Relaxed structures from a DFT study of interstitial Si in Al7BN8 (Cm)

They can include metastable forms and reference structures, such as a clean host or a free molecule. Learned potentials proposed many of the starting structures, and made any amorphous part.

A periodic cell (Al105B15N120Si, charge +4), relaxed in r2SCAN with forces of up to 0.13 eV/Å left:
241
Lattice="9.7746 -9.1373 5.2844 -9.7746 -9.1373 -5.2844 4.8652 -9.1373 -10.5552" pbc="T T T"
B -0.447 -17.273 -13.424
N -1.83 -16.945 -13.15
Al -4.901 -16.714 -13.159
Al 0.047 -22.872 -13.143
N -1.829 -19.776 -13.111
N 0.493 -18.044 -12.448
N 0.797 -21.316 -12.289
N -4.227 -15.255 -12.279
Al -2.396 -15.179 -12.268
Si -2.485 -18.367 -12.243
N 0.982 -14.965 -12.157
N 2.955 -21.323 -10.675
N -1.935 -12.179 -10.693
N -1.903 -18.287 -10.585
N 3.071 -18.255 -10.564
Al -4.932 -15.237 -10.56
N -1.762 -15.247 -10.556
N 3.007 -15.079 -10.62
Al -0.036 -12.15 -10.553
N 3.108 -24.359 -10.531
Al 0.102 -21.318 -10.533
Al 4.853 -21.334 -10.54
Al -0.006 -18.214 -10.543
Al 0.097 -15.178 -10.478
N 3.115 -12.13 -10.506
N 0.591 -19.734 -9.685
N 0.619 -16.737 -9.657
N -4.301 -13.742 -9.654
Al -2.422 -13.732 -9.656
N 0.589 -10.665 -9.652
N 5.464 -25.913 -9.625
Al 2.471 -22.875 -9.638
N 5.47 -22.825 -9.619
Al 2.479 -19.77 -9.633
N 5.459 -19.828 -9.628
N -4.31 -16.737 -9.642
Al -2.439 -16.69 -9.594
Al 2.496 -16.739 -9.639
N 5.449 -16.721 -9.643
N 5.498 -13.7 -9.617
N 0.588 -13.636 -9.606
Al 2.456 -10.642 -9.632
N 5.486 -10.62 -9.615
Al 2.467 -13.559 -9.533
Al 9.806 -22.733 -7.851
Al 0.06 -19.798 -7.868
Al 9.808 -19.762 -7.852
Al 0.066 -16.734 -7.852
Al 9.811 -16.726 -7.856
Al -4.826 -13.699 -7.866
Al -4.82 -10.668 -7.861
Al 0.055 -10.665 -7.889
Al 4.875 -10.728 -7.868
N 3.028 -22.975 -7.788
Al 4.942 -22.853 -7.846
N 7.93 -22.746 -7.819
N 7.889 -19.923 -7.785
Al 4.931 -19.781 -7.846
N 3.013 -19.667 -7.803
N 3.023 -16.856 -7.816
Al 4.934 -16.759 -7.848
N -1.855 -16.63 -7.801
N 7.891 -16.626 -7.799
N 7.911 -13.859 -7.8
N -1.872 -13.845 -7.818
Al 0.038 -13.714 -7.833
Al 4.949 -13.703 -7.836
N -6.735 -10.785 -7.805
N 3.004 -10.79 -7.793
N -1.862 -10.547 -7.831
N 3 -7.475 -7.8
N 3.031 -13.557 -7.747
N 0.67 -9.15 -7.055
N 0.641 -21.313 -7.005
Al 2.483 -21.319 -6.981
N 5.693 -21.316 -7.006
B 7.3 -21.254 -6.965
N 10.415 -21.256 -6.979
N 0.807 -18.271 -7.026
B 2.432 -18.282 -6.992
N 5.518 -18.27 -6.99
Al 7.354 -18.262 -6.974
N 10.571 -18.246 -7.014
B 7.318 -15.251 -6.996
N -4.088 -15.237 -7.023
B -2.454 -15.231 -6.993
N 0.645 -15.225 -6.992
Al 2.486 -15.228 -6.964
N 5.69 -15.233 -7.005
N 10.407 -15.224 -6.985
Al 7.362 -12.278 -6.957
B -7.312 -12.169 -7.006
N -4.234 -12.185 -7.01
Al -2.397 -12.196 -7.003
N 0.803 -12.181 -7.004
B 2.433 -12.194 -6.965
N 5.533 -12.184 -6.972
B -2.405 -9.171 -7.041
N 5.553 -9.156 -6.995
N -4.055 -9.128 -6.991
Al 2.495 -9.139 -7.003
N -1.836 -9.235 -5.497
N 2.964 -18.271 -5.411
N 12.728 -18.251 -5.384
N -1.923 -15.237 -5.411
N 7.846 -15.23 -5.393
N -6.777 -12.188 -5.412
N 2.969 -12.193 -5.381
Al 0.099 -9.285 -5.361
N 2.925 -6.097 -5.389
N 3.124 -21.314 -5.26
Al 4.995 -21.313 -5.25
Al 0.115 -18.27 -5.261
Al 4.863 -18.266 -5.272
N 8.001 -18.268 -5.256
Al 9.874 -18.254 -5.261
Al 14.613 -18.272 -5.27
Al -0.021 -15.245 -5.274
Al 9.741 -15.22 -5.275
Al -4.882 -12.198 -5.301
N -1.753 -12.22 -5.278
Al 0.12 -12.235 -5.254
Al 4.863 -12.206 -5.252
Al -4.75 -9.155 -5.265
N -6.627 -9.144 -5.263
Al 0.199 -6.008 -5.3
N 3.129 -15.237 -5.248
Al 5.002 -15.237 -5.242
N 7.996 -12.186 -5.238
N 3.047 -9.149 -5.24
Al 4.908 -9.149 -5.195
Al -1.631 -7.707 -4.538
Al -7.337 -7.631 -4.488
N 0.611 -19.81 -4.356
Al 2.49 -19.821 -4.372
N 5.481 -19.766 -4.353
Al 7.357 -19.756 -4.376
Al -2.407 -16.784 -4.37
Al 7.368 -16.782 -4.359
N 0.603 -16.733 -4.354
Al 2.482 -16.724 -4.366
N 10.359 -16.712 -4.359
Al 12.23 -16.705 -4.369
Al 2.487 -13.758 -4.352
N -4.283 -13.68 -4.362
Al -2.4 -13.697 -4.373
N 10.364 -13.718 -4.355
Al -7.292 -10.661 -4.432
N -4.244 -10.681 -4.375
Al -2.364 -10.734 -4.406
N 0.463 -7.667 -4.407
Al 2.441 -7.646 -4.371
Al 2.5 -4.513 -4.354
N 5.489 -16.778 -4.335
N 0.606 -13.759 -4.346
N 5.487 -13.695 -4.324
Al 7.364 -13.695 -4.345
N 0.617 -10.694 -4.341
Al 2.493 -10.669 -4.335
N 5.468 -10.689 -4.341
Al 7.345 -10.741 -4.292
N 0.611 -4.511 -4.34
N -4.564 -7.61 -4.044
N -1.754 -7.875 -2.715
Al 0.063 -16.766 -2.579
Al 9.834 -16.76 -2.59
Al 4.949 -16.742 -2.563
Al 0.064 -13.72 -2.574
Al 9.82 -13.681 -2.586
Al -4.778 -10.723 -2.633
Al 0.089 -10.73 -2.572
Al 4.917 -7.63 -2.571
Al -3.424 -7.244 -2.615
Al 0.128 -4.543 -2.553
N -1.855 -16.87 -2.522
N 7.922 -16.88 -2.505
N 3.034 -16.626 -2.516
N 3.036 -13.856 -2.507
Al 4.954 -13.748 -2.54
N -1.858 -13.604 -2.518
N 7.905 -13.591 -2.496
N -1.861 -10.909 -2.538
N 7.914 -10.799 -2.493
Al 4.944 -10.665 -2.547
N 3.029 -10.555 -2.496
Al 0.147 -7.668 -2.538
N 2.981 -7.747 -2.537
N 3.026 -4.441 -2.515
N -1.8 -4.578 -2.421
N 10.585 -15.216 -1.759
N 0.663 -18.266 -1.698
Al 2.5 -18.278 -1.721
Al -2.397 -15.239 -1.699
N 0.816 -15.241 -1.731
B 2.44 -15.227 -1.747
Al 7.376 -15.238 -1.677
B 12.205 -15.214 -1.739
B -2.411 -12.25 -1.732
N 0.658 -12.219 -1.696
Al 2.499 -12.214 -1.683
N 5.703 -12.201 -1.713
B 7.33 -12.197 -1.697
Al -2.307 -9.342 -1.728
N 0.817 -9.192 -1.722
B 2.447 -9.191 -1.691
N 5.523 -9.137 -1.713
Al 7.368 -9.135 -1.692
N 0.633 -6.107 -1.725
Al 2.493 -6.09 -1.705
N 0.835 -3.021 -1.717
Al -2.391 -2.884 -1.667
N 5.536 -15.264 -1.62
B -2.432 -5.46 -1.366
N 2.96 -15.219 -0.115
N 7.866 -12.18 -0.092
N 2.966 -9.148 -0.118
Al 0.108 -15.22 0.017
N 3.142 -12.195 0.042
Al 5.019 -12.188 0.041
Al 9.766 -12.152 0.004
Al 0.124 -9.147 0.034
Al 4.871 -9.139 0.009
N 8.013 -9.132 0.022
Al 0.044 -6.051 0.022
N 3.118 -6.099 0.018
Al 5.002 -6.097 0.022
Al 0.129 -3.027 0.032
Al 4.826 -15.219 0.071
N 8.055 -15.192 0.052
Al 2.473 -13.673 0.916
Al 7.404 -13.703 0.945
Al 2.483 -10.702 0.921
N 5.493 -10.635 0.931
Al 7.375 -10.609 0.918
Al 2.484 -7.588 0.913
N 5.485 -7.639 0.923
Al 2.511 -4.602 0.913
N 5.532 -13.754 0.963
Al 9.857 -10.627 2.703
N 7.939 -10.471 2.755
B 7.338 -9.092 3.541

A periodic cell (Al105B15N120Si, atomic moments summing to 1 μB), relaxed in r2SCAN with forces of up to 0.13 eV/Å left:
241
Lattice="9.7746 -9.1373 5.2844 -9.7746 -9.1373 -5.2844 4.8652 -9.1373 -10.5552" pbc="T T T"
N -1.505 -15.768 -13.687
Al 0.061 -22.865 -13.14
N -1.838 -19.879 -13.094
Al -4.802 -16.736 -13.146
Al 0.013 -13.689 -13.139
B -1.863 -16.989 -13.049
N 0.811 -21.331 -12.289
N 0.65 -18.262 -12.284
N -4.234 -15.204 -12.286
N 0.88 -15.172 -12.27
Al -2.412 -14.952 -12.264
Si -2.489 -18.453 -12.196
N 2.973 -21.324 -10.681
N 2.989 -15.216 -10.667
N -1.925 -12.143 -10.654
Al -4.902 -15.226 -10.568
N -1.761 -15.204 -10.552
Al -0.029 -12.168 -10.565
N 3.118 -24.362 -10.539
Al 0.112 -21.329 -10.533
N -1.905 -18.369 -10.495
Al 0.015 -18.279 -10.545
N 3.121 -18.272 -10.536
Al 0.123 -15.217 -10.547
N 3.127 -12.175 -10.541
N 5.494 -25.894 -9.655
Al 2.486 -16.775 -9.652
N -4.29 -16.737 -9.653
Al 2.48 -13.663 -9.652
Al 2.464 -10.688 -9.665
Al 2.48 -22.874 -9.648
N 5.498 -22.82 -9.638
N 0.608 -19.784 -9.636
Al 2.489 -19.77 -9.649
N 5.48 -19.819 -9.637
N 0.597 -16.767 -9.645
Al -2.408 -16.702 -9.642
N 5.487 -16.723 -9.636
N -4.281 -13.728 -9.649
Al -2.398 -13.707 -9.635
N 0.597 -13.669 -9.643
N 5.491 -13.723 -9.635
N 0.594 -10.675 -9.647
N 5.486 -10.628 -9.625
Al 4.938 -22.824 -7.867
Al 0.069 -19.818 -7.853
Al 4.935 -19.765 -7.859
Al 9.823 -19.794 -7.853
Al 4.936 -16.761 -7.862
Al 0.058 -16.739 -7.864
Al 9.83 -16.741 -7.854
Al -4.82 -13.691 -7.869
Al 0.057 -13.715 -7.867
Al 4.93 -13.719 -7.864
Al 4.861 -10.751 -7.876
Al -4.82 -10.665 -7.868
Al 0.063 -10.644 -7.869
N 3.028 -22.964 -7.805
N 7.881 -22.468 -7.753
N 7.91 -19.837 -7.801
N 3.019 -19.667 -7.805
N 3.02 -16.876 -7.811
N -1.861 -16.62 -7.803
N 7.912 -16.617 -7.799
N 7.917 -13.886 -7.801
N -1.858 -13.826 -7.799
N 3.016 -13.582 -7.81
N -6.736 -10.788 -7.818
N 2.983 -10.806 -7.816
N -1.852 -10.528 -7.806
N 3.049 -7.489 -7.801
N 0.653 -21.327 -6.989
Al 2.495 -21.318 -6.982
N 5.67 -21.279 -7.012
N 10.417 -21.309 -6.994
B 7.331 -21.229 -7.018
N 0.803 -18.275 -7.024
B 2.439 -18.277 -7.008
N 5.526 -18.259 -6.992
N 10.587 -18.267 -7.01
Al 7.365 -18.24 -6.973
B 7.337 -15.252 -7.014
N -4.073 -15.226 -7.025
B -2.442 -15.227 -7.001
N 0.641 -15.227 -7.005
Al 2.48 -15.231 -6.998
N 5.695 -15.237 -7.02
N 10.422 -15.233 -6.989
Al 7.358 -12.316 -6.956
B -7.318 -12.178 -7.011
N -4.233 -12.18 -7.007
Al -2.393 -12.174 -6.99
N 0.796 -12.183 -7.021
B 2.42 -12.182 -7.009
N 5.52 -12.216 -6.988
N 5.504 -9.239 -6.961
N -4.06 -9.138 -7.033
B -2.427 -9.14 -7.011
N 0.661 -9.136 -7.005
Al 2.498 -9.138 -6.988
N 2.966 -18.276 -5.418
N 12.746 -18.27 -5.393
N -1.921 -15.228 -5.405
N 7.861 -15.239 -5.397
N -6.79 -12.175 -5.416
N 2.958 -12.177 -5.418
N -1.879 -9.153 -5.422
N 2.976 -6.094 -5.4
N 3.132 -21.318 -5.258
Al 5.008 -21.305 -5.259
Al 0.116 -18.278 -5.264
Al 4.867 -18.268 -5.279
N 8.011 -18.258 -5.251
Al 9.885 -18.264 -5.257
Al -0.021 -15.23 -5.289
N 3.124 -15.225 -5.279
Al 5.001 -15.234 -5.264
Al 9.76 -15.234 -5.273
Al -4.891 -12.181 -5.291
N -1.766 -12.184 -5.264
Al 0.105 -12.184 -5.268
Al 4.855 -12.204 -5.271
N -6.619 -9.114 -5.292
Al -4.734 -9.13 -5.275
Al 0.008 -9.143 -5.29
Al 0.136 -6.08 -5.263
N 8.002 -12.212 -5.236
Al 4.916 -9.165 -5.185
N 3.072 -9.142 -5.236
Al -7.281 -7.525 -4.58
N 0.608 -19.822 -4.363
Al 2.489 -19.828 -4.377
N 5.487 -19.76 -4.356
Al 7.368 -19.743 -4.359
Al -2.396 -16.785 -4.371
N 5.494 -16.774 -4.363
Al 7.371 -16.779 -4.357
N 0.602 -16.727 -4.377
Al 2.483 -16.72 -4.395
N 10.384 -16.725 -4.351
Al 12.263 -16.716 -4.361
N -4.282 -13.678 -4.366
Al -2.4 -13.672 -4.374
N 0.594 -13.73 -4.379
Al 2.473 -13.732 -4.401
N 5.495 -13.692 -4.359
N 10.375 -13.736 -4.351
N -4.27 -10.685 -4.372
Al -2.384 -10.687 -4.379
Al -7.27 -10.617 -4.397
N 0.593 -10.643 -4.36
Al 2.463 -10.641 -4.356
N -4.171 -7.601 -4.432
Al -2.325 -7.592 -4.409
N 0.594 -7.635 -4.36
Al 2.469 -7.637 -4.36
N 0.624 -4.54 -4.359
Al 2.499 -4.532 -4.369
Al 7.373 -13.707 -4.346
Al 7.35 -10.78 -4.261
N 5.469 -10.713 -4.331
Al -4.616 -7.522 -2.65
Al 0.073 -16.759 -2.596
Al 9.842 -16.761 -2.576
Al 4.952 -16.737 -2.587
N 3.036 -16.633 -2.576
N 3.029 -13.794 -2.589
Al 0.06 -13.687 -2.6
Al 4.946 -13.72 -2.583
Al 9.841 -13.699 -2.571
Al -4.766 -10.666 -2.592
Al 0.066 -10.673 -2.581
Al 4.934 -10.661 -2.552
Al 0.068 -7.599 -2.579
Al 4.953 -7.624 -2.578
Al 0.084 -4.574 -2.584
N -1.844 -16.876 -2.53
N 7.927 -16.873 -2.517
N -1.855 -13.578 -2.531
N 7.925 -13.589 -2.509
N -1.849 -10.788 -2.529
N 7.922 -10.816 -2.467
N 3.023 -10.532 -2.517
N 3.036 -7.735 -2.526
N -1.846 -7.491 -2.532
N -1.823 -4.68 -2.52
N 3.04 -4.442 -2.525
N 0.799 -15.216 -1.775
B 2.458 -15.178 -1.788
N 0.666 -18.268 -1.72
Al 2.509 -18.27 -1.742
Al -2.378 -15.231 -1.711
N 5.541 -15.227 -1.72
Al 7.378 -15.23 -1.695
N 10.601 -15.231 -1.734
B 12.227 -15.23 -1.719
B -2.426 -12.194 -1.72
N 0.653 -12.184 -1.723
Al 2.493 -12.187 -1.706
N 5.701 -12.192 -1.724
B 7.338 -12.194 -1.685
Al -2.366 -9.141 -1.709
N 0.817 -9.135 -1.742
B 2.449 -9.139 -1.718
N 5.539 -9.139 -1.718
Al 7.38 -9.14 -1.696
N 0.664 -6.088 -1.719
Al 2.503 -6.089 -1.707
B -2.404 -6.043 -1.698
Al -2.385 -3.038 -1.712
N 0.829 -3.038 -1.741
N 2.969 -15.163 -0.326
N 7.861 -12.195 -0.099
N 2.98 -9.132 -0.129
Al 0.003 -18.267 -0.003
Al 0.125 -15.208 -0.004
Al 4.864 -15.239 0.006
N 8.043 -15.213 0.018
Al 0.011 -12.184 -0.001
N 3.132 -12.181 0.022
Al 5.006 -12.187 0.031
Al 9.762 -12.187 0.011
Al 0.135 -9.134 0.02
Al 4.879 -9.138 0.002
N 8.015 -9.139 0.027
Al 0.013 -6.086 0.001
N 3.138 -6.089 0.018
Al 5.014 -6.092 0.018
Al 0.138 -3.041 0.014
Al 2.524 -13.695 0.925
N 5.483 -13.736 0.928
Al 7.371 -13.747 0.928
Al 2.498 -10.684 0.914
N 5.498 -10.634 0.922
Al 7.378 -10.631 0.919
Al 2.501 -7.581 0.91
N 5.496 -7.639 0.92
Al 2.504 -4.599 0.906
Al 9.848 -10.642 2.7
N 7.933 -10.527 2.76
B 7.348 -9.131 3.558

A periodic cell (Al105B15N120Si, charge -2), relaxed in r2SCAN with forces of up to 0.13 eV/Å left:
241
Lattice="9.7746 -9.1373 5.2844 -9.7746 -9.1373 -5.2844 4.8652 -9.1373 -10.5552" pbc="T T T"
N -1.291 -15.417 -13.761
B -1.944 -16.77 -13.223
Al -4.61 -16.706 -13.173
Al 0.069 -22.858 -13.143
N -1.809 -19.823 -13.121
Al -0.084 -13.824 -13.148
N 0.826 -21.329 -12.296
N 0.689 -18.284 -12.271
Si -2.378 -18.235 -12.302
N 0.926 -15.234 -12.251
N -4.262 -15.125 -12.268
Al -2.411 -14.993 -12.27
N 2.988 -21.317 -10.688
N 3.022 -15.223 -10.65
N 3.11 -24.341 -10.559
Al 0.035 -18.269 -10.552
Al -4.897 -15.206 -10.574
Al 0.14 -15.22 -10.554
Al -0.035 -12.181 -10.577
N 3.131 -12.182 -10.554
N -1.929 -12.109 -10.604
Al 0.122 -21.318 -10.541
N -1.869 -18.321 -10.523
N 3.145 -18.269 -10.535
N -1.738 -15.165 -10.531
N 5.407 -25.906 -9.748
Al 2.487 -22.864 -9.655
Al 2.5 -19.765 -9.659
Al 2.503 -16.773 -9.654
N -4.272 -16.72 -9.66
Al -2.384 -16.678 -9.667
Al 2.494 -13.668 -9.656
N 0.604 -10.682 -9.654
Al 2.473 -10.696 -9.67
N 5.507 -22.833 -9.639
N 0.622 -19.781 -9.637
N 5.488 -19.821 -9.634
N 0.622 -16.766 -9.635
N 5.506 -16.726 -9.635
N -4.279 -13.71 -9.639
Al -2.394 -13.687 -9.637
N 0.618 -13.669 -9.641
N 5.506 -13.72 -9.639
N 5.493 -10.628 -9.648
Al 4.949 -22.785 -7.868
Al 0.071 -19.815 -7.863
Al 9.815 -19.836 -7.852
Al 4.927 -19.734 -7.859
Al 0.065 -16.733 -7.869
Al 4.948 -16.742 -7.863
Al 9.836 -16.749 -7.857
Al -4.81 -13.687 -7.868
Al 0.068 -13.707 -7.874
Al 4.951 -13.696 -7.865
Al -4.818 -10.658 -7.864
Al 4.909 -10.712 -7.88
Al 0.084 -10.634 -7.874
N 3.028 -22.943 -7.82
N 7.904 -19.806 -7.793
N 3.015 -19.651 -7.81
N 3.032 -16.867 -7.811
N -1.852 -16.611 -7.806
N 7.921 -16.599 -7.8
N 7.926 -13.857 -7.803
N -1.849 -13.819 -7.791
N 3.036 -13.573 -7.814
N -6.733 -10.812 -7.849
N 3.015 -10.794 -7.822
N -1.834 -10.514 -7.795
N 3.098 -7.462 -7.806
N 7.803 -22.396 -7.688
N 10.388 -21.372 -7.012
N 0.654 -21.323 -6.997
Al 2.498 -21.314 -6.993
N 5.638 -21.221 -6.997
B 7.291 -21.184 -7.005
N 0.806 -18.271 -7.028
B 2.443 -18.274 -7.016
N 10.578 -18.285 -7.021
N 5.53 -18.233 -6.986
Al 7.372 -18.217 -6.968
N -4.063 -15.225 -7.026
B -2.43 -15.221 -7.006
N 0.652 -15.22 -7.009
Al 2.492 -15.219 -7.008
N 5.706 -15.218 -7.017
B 7.348 -15.228 -7.011
N 10.423 -15.234 -7
B -7.311 -12.187 -7.024
N -4.222 -12.175 -7.008
Al -2.381 -12.164 -6.991
N 0.817 -12.175 -7.027
B 2.446 -12.168 -7.016
N 5.541 -12.197 -6.992
Al 7.381 -12.249 -6.974
N 5.57 -9.216 -6.982
N -4.043 -9.138 -7.032
B -2.412 -9.135 -7.002
N 0.693 -9.128 -7.013
Al 2.544 -9.105 -7.002
N 2.968 -18.276 -5.427
N 12.729 -18.285 -5.415
N -1.914 -15.227 -5.404
N 7.871 -15.223 -5.399
N -6.78 -12.184 -5.428
N 2.982 -12.173 -5.421
N -6.614 -9.168 -5.383
N -1.851 -9.149 -5.421
N 2.983 -6.086 -5.398
N 3.13 -21.319 -5.267
Al 0.111 -18.282 -5.274
Al 4.872 -18.252 -5.272
Al 9.901 -18.264 -5.256
Al -0.015 -15.224 -5.297
N 3.131 -15.222 -5.288
Al 5.01 -15.221 -5.259
Al 9.776 -15.232 -5.276
Al -4.882 -12.179 -5.293
N -1.747 -12.181 -5.267
Al 0.126 -12.175 -5.276
Al 4.881 -12.188 -5.273
Al -4.741 -9.139 -5.276
Al 0.033 -9.137 -5.296
Al 0.148 -6.087 -5.267
Al 5.007 -21.289 -5.25
N 8.02 -18.238 -5.244
N 8.014 -12.193 -5.245
N 3.111 -9.14 -5.243
Al 4.968 -9.148 -5.224
Al -7.335 -7.634 -4.582
N 0.603 -19.827 -4.378
Al 2.485 -19.835 -4.392
Al -2.395 -16.788 -4.376
N 5.501 -16.758 -4.353
N 0.598 -16.729 -4.397
Al 2.481 -16.72 -4.416
N 10.41 -16.721 -4.357
Al 12.314 -16.707 -4.358
N -4.273 -13.681 -4.371
Al -2.392 -13.667 -4.379
N 0.608 -13.724 -4.393
Al 2.49 -13.727 -4.403
N 10.377 -13.727 -4.358
N -4.247 -10.694 -4.38
Al -2.367 -10.681 -4.382
Al -7.256 -10.608 -4.41
N 0.621 -10.64 -4.364
Al 2.495 -10.636 -4.36
N -4.157 -7.648 -4.41
Al -2.331 -7.597 -4.386
N 0.629 -7.637 -4.363
Al 2.501 -7.637 -4.369
N 0.633 -4.542 -4.364
Al 2.505 -4.533 -4.375
N 5.489 -19.74 -4.349
Al 7.375 -19.721 -4.34
Al 7.379 -16.761 -4.35
N 5.501 -13.683 -4.349
Al 7.382 -13.687 -4.349
N 5.49 -10.695 -4.337
Al 7.373 -10.733 -4.303
Al 0.062 -16.768 -2.614
Al 9.859 -16.754 -2.581
N 3.028 -16.655 -2.614
Al 4.948 -16.731 -2.567
N 3.034 -13.81 -2.594
Al 0.067 -13.685 -2.615
Al 4.949 -13.738 -2.559
Al 9.846 -13.701 -2.575
Al -4.754 -10.652 -2.6
Al 0.088 -10.677 -2.584
Al 4.953 -10.665 -2.559
Al -4.743 -7.567 -2.638
Al 0.098 -7.604 -2.583
Al 4.972 -7.623 -2.59
Al 0.088 -4.585 -2.589
N -1.853 -16.883 -2.54
N 7.939 -16.863 -2.514
N -1.846 -13.576 -2.543
N 7.924 -13.591 -2.508
N -1.824 -10.789 -2.534
N 7.927 -10.806 -2.487
N 3.041 -10.548 -2.51
N 3.057 -7.741 -2.527
N -1.795 -7.502 -2.526
N -1.806 -4.696 -2.523
N 3.052 -4.45 -2.529
N 0.653 -18.287 -1.761
Al 2.497 -18.294 -1.791
N 0.781 -15.223 -1.816
B 2.44 -15.221 -1.799
N 0.835 -3.049 -1.751
Al -2.377 -15.229 -1.722
N 5.522 -15.236 -1.667
Al 7.363 -15.233 -1.673
N 10.614 -15.228 -1.741
B 12.256 -15.233 -1.738
B -2.411 -12.185 -1.727
N 0.666 -12.19 -1.726
Al 2.508 -12.217 -1.689
N 5.707 -12.193 -1.723
B 7.339 -12.198 -1.691
B 2.466 -9.152 -1.716
Al -2.35 -9.134 -1.713
N 0.841 -9.142 -1.742
N 5.548 -9.138 -1.722
Al 7.388 -9.135 -1.709
B -2.397 -6.082 -1.695
N 0.687 -6.092 -1.717
Al 2.522 -6.094 -1.71
Al -2.413 -3.076 -1.722
N 2.914 -15.241 -0.356
N 7.866 -12.198 -0.106
N 2.988 -9.151 -0.127
Al 0.126 -15.199 -0.035
N 8.057 -15.221 0.028
Al 0.034 -12.197 0.004
N 3.128 -12.234 0.043
Al 5.003 -12.213 0.041
Al 9.761 -12.196 0.002
Al 0.155 -9.137 0.018
Al 4.884 -9.15 -0.002
N 8.01 -9.145 0.021
Al 0.034 -6.087 0.002
N 3.149 -6.094 0.02
Al 5.023 -6.094 0.015
Al 0.143 -3.042 0.004
Al 4.791 -15.279 0.116
Al 7.361 -13.759 0.935
N 5.499 -13.736 0.931
Al 2.508 -10.721 0.925
N 5.492 -10.643 0.918
Al 7.369 -10.643 0.911
Al 2.517 -7.591 0.91
N 5.498 -7.645 0.914
Al 2.517 -4.593 0.902
Al 2.562 -13.801 1.001
Al 9.833 -10.665 2.684
N 7.918 -10.551 2.75
B 7.335 -9.152 3.556
Al 9.755 -9.148 5.24
